Relaxed structures from a DFT study of Te on As's site in Ga7AlAs8 (F-43m)

They can include metastable forms and reference structures, such as a clean host or a free molecule. Learned potentials proposed many of the starting structures, and made any amorphous part.

A periodic cell (Al4As31Ga28Te, charge +1), relaxed in r2SCAN:
64
Lattice="0 11.3396 0 -11.3396 0 0 0 0 11.3396" pbc="T T T"
As -7.098 1.397 1.387
As -1.41 1.422 1.412
As -9.941 4.242 1.39
As -4.213 4.283 1.381
As -7.057 7.125 1.383
As -1.408 7.1 1.407
As -9.917 9.929 1.411
As -4.239 9.929 1.406
Ga -5.526 2.712 2.693
Ga -8.62 5.809 2.698
Ga -0.004 2.84 2.835
Ga -2.81 5.684 2.83
Ga -5.655 8.528 2.83
Ga -0.005 8.523 2.825
Ga -8.5 11.335 2.835
Ga -2.816 11.332 2.824
As -9.955 1.385 4.244
Te -7.097 4.239 4.238
As -1.415 4.256 4.247
As -4.231 7.106 4.236
As -7.085 9.923 4.246
As -1.414 9.925 4.246
As -4.225 1.39 4.267
As -9.947 7.113 4.267
Ga -2.818 2.839 5.666
Ga -0.012 5.669 5.667
Ga -8.5 8.52 5.667
Ga -2.822 8.519 5.665
Ga -5.671 11.326 5.666
Al -0.017 11.322 5.683
Ga -8.631 2.708 5.794
Al -5.561 5.777 5.773
As -7.069 1.394 7.113
As -1.416 1.42 7.087
As -4.226 4.243 7.103
As -9.946 4.268 7.113
As -7.096 7.111 7.103
As -1.413 7.096 7.084
As -9.919 9.922 7.087
As -4.243 9.928 7.086
Ga -2.831 0.007 8.505
Ga -5.661 2.84 8.514
Ga -0.009 2.826 8.516
Ga -8.501 5.678 8.514
Ga -2.82 5.679 8.507
Ga -11.332 8.506 8.503
Ga -5.661 8.519 8.507
Ga -8.51 11.328 8.515
As -9.922 1.414 9.925
As -4.254 1.414 9.924
As -7.084 4.257 9.916
As -1.413 4.258 9.913
As -9.926 7.086 9.925
As -4.245 7.096 9.916
As -7.081 9.925 9.914
As -1.412 9.924 9.914
Ga -8.5 2.841 11.321
Ga -2.816 2.832 11.316
Ga -5.665 5.676 11.314
Al -0.012 5.673 11.327
Ga -8.507 8.522 11.317
Ga -2.827 8.511 11.332
Al -5.665 11.327 11.326
Ga -0.001 11.338 11.336

A periodic cell (Al4As31Ga28Te, charge +1), relaxed in r2SCAN:
64
Lattice="0 11.3396 0 -11.3396 0 0 0 0 11.3396" pbc="T T T"
Ga -8.495 2.846 0.005
Ga -5.689 5.654 0.011
Al -0.01 5.65 0.005
Al -5.69 11.332 0.005
Ga -11.215 0.126 0.12
Ga -2.965 8.378 0.125
As -7.087 1.423 1.419
As -1.434 1.443 1.442
As -4.255 4.25 1.419
As -9.919 4.255 1.419
As -7.092 7.087 1.421
As -1.406 7.062 1.445
As -9.897 9.906 1.442
As -4.28 9.934 1.444
Ga -8.495 0.012 2.845
Ga -11.329 2.846 2.845
Ga -5.673 2.837 2.836
Ga -8.504 5.668 2.837
Ga -2.846 5.66 2.849
Ga -0.004 8.506 2.847
Ga -2.836 11.337 2.848
Ga -5.68 8.494 2.851
As -7.086 4.254 4.248
As -1.417 4.252 4.25
As -7.091 9.923 4.249
As -9.926 1.415 4.258
As -4.258 1.417 4.252
As -9.924 7.084 4.251
As -4.265 7.075 4.262
As -1.42 9.921 4.251
Ga -5.684 0.004 5.657
Ga -8.503 2.838 5.659
Ga -2.842 2.847 5.654
Ga -11.336 5.658 5.658
Al -5.679 5.661 5.675
Ga -8.494 8.498 5.656
Ga -2.838 8.503 5.65
Al -0.006 11.336 5.656
As -7.087 1.426 7.08
As -1.396 1.449 7.059
As -9.915 4.254 7.081
As -4.252 4.254 7.084
As -7.087 7.088 7.084
As -1.434 7.064 7.063
As -9.894 9.945 7.058
As -4.277 9.908 7.063
Ga -2.956 0.134 8.377
Ga -11.208 8.384 8.377
Ga -8.485 0.002 8.501
Ga -5.677 2.848 8.499
Ga -11.338 2.856 8.502
Ga -8.494 5.664 8.499
Ga -2.836 5.658 8.505
Ga -5.684 8.505 8.505
As -9.899 1.442 9.9
As -4.287 1.434 9.942
As -7.09 4.251 9.92
As -1.42 4.253 9.92
As -9.908 7.054 9.944
As -4.286 7.056 9.911
As -7.088 9.922 9.92
Te -1.426 9.914 9.926
Ga -2.837 2.847 11.333
Ga -8.493 8.503 11.332

A periodic cell (Al8As63Ga56Te, charge +1), relaxed in r2SCAN:
128
Lattice="-11.3396 0 11.3396 0 11.3396 11.3396 -11.3396 11.3396 0" pbc="T T T"
As -1.415 1.417 1.417
As -4.253 4.25 1.419
As -7.09 7.087 1.418
As -9.922 9.925 1.418
Ga -5.675 2.837 2.836
Ga -8.505 5.667 2.835
Ga -2.843 5.654 2.854
Ga -5.687 8.498 2.852
As -4.254 1.419 4.249
As -9.922 7.087 4.249
As -12.756 9.925 4.242
As -7.086 4.257 4.253
As -1.41 4.25 4.253
As -4.256 7.086 4.256
As -7.09 9.931 4.253
As -9.924 12.756 4.255
Ga -8.503 2.838 5.665
Ga -2.844 2.851 5.656
Al -5.671 5.67 5.669
Ga 0 5.671 5.672
Ga -8.49 8.498 5.655
Ga -2.839 8.501 5.675
Al -11.344 11.335 5.653
Ga -5.667 11.34 5.672
As -7.091 1.419 7.085
As -9.921 4.249 7.087
As -4.255 4.257 7.084
As -12.769 7.057 7.057
As -7.084 7.087 7.084
As -1.415 7.087 7.087
As -15.621 9.909 7.058
As -9.897 9.937 7.061
As -4.252 9.925 7.088
As -12.743 12.782 7.06
As -7.087 12.759 7.085
As -9.92 15.592 7.085
Ga -11.21 8.374 8.374
Ga -14.305 11.469 8.376
Ga -5.685 2.853 8.495
Ga -8.487 5.654 8.496
Ga -2.839 5.675 8.5
Ga -5.665 8.501 8.501
Ga 0.001 8.506 8.505
Ga -8.485 11.333 8.509
Ga -2.834 11.341 8.506
Ga -11.346 14.194 8.509
As -9.923 1.417 9.925
As -12.757 4.243 9.923
As -7.088 4.252 9.93
As -15.622 7.058 9.912
As -9.895 7.059 9.935
As -4.253 7.088 9.925
As -18.438 9.923 9.923
Te -12.754 9.923 9.919
As -7.074 9.924 9.923
As -1.418 9.922 9.922
As -15.621 12.785 9.937
As -9.897 12.783 9.909
As -4.254 12.756 9.922
As -12.755 15.607 9.922
As -7.09 15.59 9.914
As -9.924 18.427 9.922
Al -11.345 5.655 11.334
Ga -5.667 5.671 11.34
Ga -8.485 8.509 11.333
Ga -2.834 8.506 11.341
Al -17.025 11.334 11.333
Al -5.663 11.343 11.342
Ga -0.002 11.338 11.339
Ga -19.848 14.172 11.343
Ga -14.17 14.196 11.332
Ga -8.49 14.19 11.35
Ga -2.838 14.168 11.341
Al -11.336 17.016 11.342
Ga -5.69 16.989 11.348
Ga -8.511 19.841 11.341
Ga -14.304 8.377 11.469
Ga -11.212 11.467 11.471
As -9.924 4.257 12.755
As -12.745 7.058 12.783
As -7.088 7.084 12.759
As -15.62 9.935 12.784
As -9.893 9.908 12.787
As -4.254 9.923 12.756
As -18.423 12.756 12.753
As -12.772 12.786 12.785
As -7.083 12.757 12.755
As -15.595 15.591 12.761
As -9.923 15.597 12.756
As -12.757 18.426 12.754
Ga -11.348 8.509 14.193
Ga -19.847 11.345 14.171
Ga -14.169 11.331 14.193
Ga -2.838 11.341 14.168
Ga -8.487 11.352 14.192
Ga -22.675 14.172 14.171
Ga -17.014 14.174 14.176
Ga -11.329 14.192 14.191
Ga -19.844 17.005 14.176
Ga -14.175 17.015 14.171
Ga -17.004 19.843 14.171
Ga -11.339 19.842 14.168
As -9.922 7.086 15.591
As -12.756 9.923 15.607
As -7.088 9.915 15.591
As -15.593 12.758 15.591
As -9.924 12.757 15.598
As -18.424 15.595 15.596
As -12.766 15.592 15.59
As -15.595 18.424 15.594
Ga -8.508 8.504 17.014
Al -11.336 11.342 17.017
Ga -5.688 11.349 16.991
Ga -19.844 14.174 17.005
Ga -14.175 14.172 17.014
Al -17.008 17.01 17.011
Ga -11.331 16.99 16.991
Ga -14.17 19.849 16.988
As -9.923 9.922 18.426
As -12.757 12.756 18.426
As -15.593 15.594 18.426
As -18.425 18.426 18.424
Ga -8.511 11.341 19.841
Ga -17.004 14.172 19.843
Ga -11.339 14.168 19.842
Ga -19.847 17.015 19.843
Ga -14.17 16.99 19.849
Ga -17.03 19.849 19.85

A periodic cell (Al4As31Ga28Te, charge +1), relaxed in HSE06:
64
Lattice="0 11.3396 0 -11.3396 0 0 0 0 11.3396" pbc="T T T"
Ga -8.495 2.846 0.005
Ga -5.689 5.654 0.011
Al -0.01 5.65 0.005
Al -5.69 11.332 0.005
Ga -11.215 0.126 0.12
Ga -2.965 8.378 0.125
As -7.087 1.423 1.419
As -1.434 1.443 1.442
As -4.255 4.25 1.419
As -9.919 4.255 1.419
As -7.092 7.087 1.421
As -1.406 7.062 1.445
As -9.897 9.906 1.442
As -4.28 9.934 1.444
Ga -8.495 0.012 2.845
Ga -11.329 2.846 2.845
Ga -5.673 2.837 2.836
Ga -8.504 5.668 2.837
Ga -2.846 5.66 2.849
Ga -0.004 8.506 2.847
Ga -2.836 11.337 2.848
Ga -5.68 8.494 2.851
As -7.086 4.254 4.248
As -1.417 4.252 4.25
As -7.091 9.923 4.249
As -9.926 1.415 4.258
As -4.258 1.417 4.252
As -9.924 7.084 4.251
As -4.265 7.075 4.262
As -1.42 9.921 4.251
Ga -5.684 0.004 5.657
Ga -8.503 2.838 5.659
Ga -2.842 2.847 5.654
Ga -11.336 5.658 5.658
Al -5.679 5.661 5.675
Ga -8.494 8.498 5.656
Ga -2.838 8.503 5.65
Al -0.006 11.336 5.656
As -7.087 1.426 7.08
As -1.396 1.449 7.059
As -9.915 4.254 7.081
As -4.252 4.254 7.084
As -7.087 7.088 7.084
As -1.434 7.064 7.063
As -9.894 9.945 7.058
As -4.277 9.908 7.063
Ga -2.956 0.134 8.377
Ga -11.208 8.384 8.377
Ga -8.485 0.002 8.501
Ga -5.677 2.848 8.499
Ga -11.338 2.856 8.502
Ga -8.494 5.664 8.499
Ga -2.836 5.658 8.505
Ga -5.684 8.505 8.505
As -9.899 1.442 9.9
As -4.287 1.434 9.942
As -7.09 4.251 9.92
As -1.42 4.253 9.92
As -9.908 7.054 9.944
As -4.286 7.056 9.911
As -7.088 9.922 9.92
Te -1.426 9.914 9.926
Ga -2.837 2.847 11.333
Ga -8.493 8.503 11.332

A periodic cell (Al4As31Ga28Te, net moment 1 μB), relaxed in HSE06:
64
Lattice="0 11.3396 0 -11.3396 0 0 0 0 11.3396" pbc="T T T"
Ga -8.499 2.844 0.01
Al -0.009 5.65 0.005
Ga -5.69 5.654 0.009
Al -5.689 11.333 0.006
Ga -11.216 0.124 0.119
Ga -2.968 8.373 0.131
As -7.086 1.422 1.417
As -1.43 1.446 1.439
As -9.92 4.256 1.419
As -4.253 4.254 1.415
As -7.087 7.09 1.418
As -1.402 7.061 1.444
As -9.894 9.91 1.439
As -4.279 9.938 1.444
Ga -8.498 0.007 2.849
Ga -11.335 2.844 2.85
Ga -5.673 2.835 2.835
Ga -8.505 5.667 2.837
Ga -0.004 8.505 2.848
Ga -2.837 11.337 2.849
Ga -2.847 5.654 2.852
Ga -5.685 8.494 2.854
As -4.255 1.421 4.249
As -7.084 4.255 4.249
As -1.415 4.254 4.249
As -9.921 7.087 4.247
As -7.09 9.924 4.248
As -9.924 1.417 4.256
As -4.262 7.078 4.257
As -1.418 9.922 4.251
Ga -5.687 0.002 5.656
Ga -8.505 2.835 5.664
Ga -2.845 2.844 5.658
Ga -11.337 5.656 5.658
Al -5.678 5.663 5.675
Ga -8.498 8.495 5.659
Ga -2.841 8.501 5.655
Al -0.006 11.336 5.658
As -7.083 1.427 7.078
As -1.395 1.449 7.058
As -9.913 4.257 7.079
As -4.253 4.254 7.082
As -7.087 7.087 7.083
As -1.43 7.065 7.058
As -9.894 9.946 7.057
As -4.277 9.912 7.059
Ga -2.959 0.128 8.381
Ga -11.214 8.382 8.381
Ga -8.488 0 8.503
Ga -5.684 2.846 8.503
Ga -0.001 2.853 8.504
Ga -8.496 5.658 8.504
Ga -2.838 5.656 8.504
Ga -5.685 8.503 8.505
As -9.893 1.447 9.896
As -4.285 1.438 9.941
As -7.089 4.252 9.92
As -1.42 4.255 9.918
As -9.905 7.056 9.941
As -4.28 7.061 9.905
As -7.085 9.923 9.919
Te -1.422 9.919 9.923
Ga -2.84 2.845 11.337
Ga -8.495 8.502 11.336

A periodic cell (Al4As31Ga28Te, charge +1), relaxed in DD-RSH-CAM:
64
Lattice="0 11.3396 0 -11.3396 0 0 0 0 11.3396" pbc="T T T"
Ga -8.495 2.846 0.007
Ga -5.689 5.654 0.011
Al -0.009 5.651 0.004
Al -5.689 11.332 0.005
Ga -11.215 0.126 0.12
Ga -2.965 8.379 0.126
As -7.082 1.416 1.414
As -1.434 1.443 1.442
As -9.925 4.26 1.415
As -4.255 4.25 1.419
As -7.091 7.087 1.421
As -1.402 7.056 1.44
As -9.897 9.907 1.442
As -4.286 9.939 1.44
Ga -8.495 0.012 2.846
Ga -11.33 2.845 2.846
Ga -5.674 2.837 2.836
Ga -8.504 5.667 2.837
Ga -0.005 8.507 2.847
Ga -2.835 11.336 2.847
Ga -2.847 5.659 2.85
Ga -5.681 8.493 2.852
As -1.416 4.253 4.25
As -9.923 7.085 4.25
As -7.09 9.923 4.249
As -9.929 1.412 4.261
As -4.257 1.418 4.25
As -7.081 4.259 4.255
As -4.268 7.071 4.266
As -1.415 9.926 4.257
Ga -5.684 0.004 5.657
Ga -8.504 2.837 5.659
Ga -2.842 2.848 5.655
Ga -11.336 5.658 5.658
Al -5.679 5.662 5.675
Ga -8.494 8.498 5.656
Ga -2.839 8.503 5.651
Al -0.006 11.336 5.656
As -7.086 1.426 7.08
As -1.391 1.443 7.054
As -9.915 4.254 7.08
As -4.258 4.258 7.079
As -7.082 7.082 7.079
As -1.434 7.064 7.062
As -9.9 9.95 7.053
As -4.277 9.908 7.063
Ga -2.957 0.133 8.378
Ga -11.209 8.383 8.377
Ga -8.485 0.001 8.501
Ga -5.678 2.847 8.499
Ga 0 2.856 8.501
Ga -8.494 5.663 8.5
Ga -2.835 5.657 8.505
Ga -5.685 8.506 8.505
As -9.898 1.443 9.899
As -4.29 1.431 9.946
As -7.09 4.251 9.92
As -1.415 4.257 9.926
As -9.911 7.051 9.947
As -4.285 7.057 9.91
As -7.084 9.927 9.926
Te -1.426 9.915 9.926
Ga -2.838 2.846 11.334
Ga -8.494 8.503 11.333

A periodic cell (Al4As31Ga28Te, net moment 1 μB), relaxed in DD-RSH-CAM:
64
Lattice="0 11.3396 0 -11.3396 0 0 0 0 11.3396" pbc="T T T"
Ga -8.499 2.844 0.011
Ga -5.689 5.654 0.009
Al -0.009 5.651 0.004
Al -5.689 11.333 0.005
Ga -11.216 0.124 0.119
Ga -2.968 8.373 0.132
As -7.081 1.415 1.412
As -1.43 1.446 1.439
As -9.927 4.261 1.415
As -4.253 4.255 1.415
As -7.087 7.09 1.418
As -1.398 7.054 1.439
As -9.894 9.911 1.439
As -4.286 9.943 1.44
Ga -8.498 0.006 2.85
Ga -5.674 2.835 2.835
Ga -8.505 5.666 2.837
Ga -0.005 8.505 2.848
Ga -2.836 11.336 2.849
Ga -11.336 2.843 2.851
Ga -2.848 5.654 2.853
Ga -5.686 8.493 2.854
As -4.253 1.422 4.247
As -1.414 4.254 4.249
As -9.919 7.088 4.246
As -7.09 9.925 4.248
As -9.927 1.414 4.26
As -7.079 4.26 4.255
As -4.265 7.074 4.261
As -1.414 9.927 4.258
Ga -5.687 0.002 5.656
Ga -8.506 2.834 5.665
Ga -2.845 2.844 5.658
Ga -11.337 5.656 5.658
Al -5.677 5.663 5.675
Ga -8.497 8.495 5.66
Ga -2.842 8.5 5.655
Al -0.006 11.336 5.657
As -7.083 1.426 7.078
As -1.391 1.443 7.053
As -9.913 4.258 7.078
As -4.259 4.258 7.077
As -7.082 7.081 7.079
As -1.429 7.065 7.057
As -4.277 9.913 7.058
As -9.9 9.95 7.052
Ga -2.96 0.128 8.382
Ga -11.215 8.382 8.382
Ga -5.684 2.845 8.503
Ga -0.002 2.854 8.503
Ga -8.497 5.657 8.505
Ga -2.838 5.655 8.504
Ga -5.686 8.503 8.505
Ga -8.487 11.338 8.502
As -9.892 1.448 9.895
As -4.289 1.435 9.944
As -7.089 4.253 9.92
As -1.415 4.26 9.925
As -9.908 7.053 9.945
As -4.279 7.062 9.904
As -7.08 9.928 9.925
Te -1.422 9.919 9.923
Ga -2.84 2.844 11.338
Ga -8.495 8.501 11.336
